First-principles data

| compound | symmetry | system | theory | only stable charge state q [e] |
|---|---|---|---|---|
| ordered In0.25Al0.75P | P-43m, cubic | B-on-Al substitution, ordered alloy | DD-RSH-CAM | 0.00 |